Q: What does band alignment in G0W0 (on r2SCAN's bands) give for the (010) surface of Ga2Te3 (Cc)?
A: The ionisation energy by G0W0 at the most stable face is 5.70 eV and the electron affinity by G0W0 is 4.11 eV.

Task: estimate the band alignment in G0W0 (on r2SCAN's bands) result for GaSiO$_{3}$(001) (P2$_{1}$, #4).
Answer: ionisation energy by G0W0 at the most stable face 5.04 eV and electron affinity by G0W0 at the most stable face 2.77 eV

Q: What does band alignment in G0W0 (on r2SCAN's bands) give for sodium yttrium double sulfate(10$\bar{1}$) (C2/m, #12) (remark: about 1.5 eV less on a face of like energy)?
A: The ionisation energy by G0W0 at the most stable face is 10.07 eV and the electron affinity by G0W0 is 1.04 eV.

Task: estimate the band alignment in G0W0 (on r2SCAN's bands) result for Bi$_{2}$SnTe$_{4}$(0001) (R$\bar{3}$m, #166).
Answer: ionisation energy by G0W0 at the most stable face 5.49 eV and electron affinity by G0W0 4.66 eV

Task: estimate the band alignment in G0W0 (on r2SCAN's bands) result for tristrontium aluminate(001) (I4/mmm, #139).
Answer: ionisation energy by G0W0 at the most stable face 5.25 eV and electron affinity by G0W0 0.67 eV

Q: What does band alignment in G0W0 (on r2SCAN's bands) give for the (1-10) surface of Na2HfSi2O7 (P-1)?
A: The ionisation energy by G0W0 at the most stable face is 8.32 eV and the electron affinity by G0W0 is 0.41 eV.

Q: What does band alignment in G0W0 (on r2SCAN's bands) give for CsTbZnSe$_{3}$(010) (Cmcm, #63) (remark: 4f levels left out)?
A: The ionisation energy by G0W0 at the most stable face is 4.10 eV and the electron affinity by G0W0 is 0.31 eV.

Task: estimate the band alignment in G0W0 (on r2SCAN's bands) result for RaBe(PO$_{4}$)F(010) (Cc, #9).
Answer: ionisation energy by G0W0 at the most stable face 9.50 eV and electron affinity by G0W0 at the most stable face 0.24 eV

As measured, Al2O3 (phase not stated) has an electron affinity of 1.92 eV.
Q: What does band alignment in G0W0 (on r2SCAN's bands) give for aluminium oxide(010) (Cc, #9)?
A: The ionisation energy by G0W0 at the most stable face is 11.04 eV and the electron affinity by G0W0 at the most stable face is 3.63 eV.

Task: estimate the band alignment in G0W0 (on r2SCAN's bands) result for HgCd$_{4}$Te$_{5}$(120) (I$\bar{4}$, #82).
Answer: ionisation energy by G0W0 at the most stable face 6.16 eV and electron affinity by G0W0 4.78 eV

Task: estimate the band alignment in G0W0 (on r2SCAN's bands) result for the (100) surface of Mg3CdTe4 (P-4m2).
Answer: ionisation energy by G0W0 at the most stable face 6.96 eV and electron affinity by G0W0 3.57 eV

Task: estimate the G0W0@r2SCAN, with the vacuum from r2SCAN result for the (0001) surface of Ba3(PO4)2 (R-3m).
Answer: ionisation energy by G0W0 at the most stable face 6.17 eV and electron affinity by G0W0 at the most stable face -2.11 eV

Q: What does band alignment in G0W0 (on r2SCAN's bands) give for distrontium stannate(001) (P4$_{2}$/ncm, #138)?
A: The ionisation energy by G0W0 at the most stable face is 6.01 eV and the electron affinity by G0W0 is 0.69 eV.

Q: What does band alignment in G0W0 (on r2SCAN's bands) give for MgSb$_{2}$Te$_{4}$(0001) (R$\bar{3}$m, #166)?
A: The ionisation energy by G0W0 at the most stable face is 5.18 eV and the electron affinity by G0W0 is 4.32 eV.

Q: What does band alignment in G0W0 (on r2SCAN's bands) give for CaTb$_{2}$Se$_{4}$(001) (Pnma, #62) (remark: 4f levels left out)?
A: The ionisation energy by G0W0 at the most stable face is 6.54 eV and the electron affinity by G0W0 is 3.97 eV.

Q: What does band alignment in G0W0 (on r2SCAN's bands) give for the (21-34) surface of Sc3GaO6 (R-3)?
A: The ionisation energy by G0W0 at the most stable face is 7.61 eV and the electron affinity by G0W0 is 0.47 eV.